DFT results

At the r2SCAN ΔSCF on r2SCAN+rVV10 geometries level, a surface Cu atom (bonded to 9 Cu, and to Sn of the adsorbate; 0.1 Å below the adsorbate-free surface's top heavy atom) beside reacted SnI4 (split into I2Sn (on Cu) and 2 × I (on Cu)) on adsorbate-free Cu (111) facet (θ = 1.14 nm⁻²) (remark: its lab check passed, but had no case like this; other products may be lower) shows a core-level Cu 2p3/2 binding energy (from the Fermi level, calibrated to one measured line) of 933.03 eV, a core-level Cu 2p3/2 binding-energy shift (relative to the substrate's own line) of 0.23 eV, an initial-state part of the Cu 2p3/2 shift (relative to the substrate's own line) of 0.22 eV and a final-state (screening) part of the Cu 2p3/2 shift (relative to the substrate's own line) of 0.01 eV.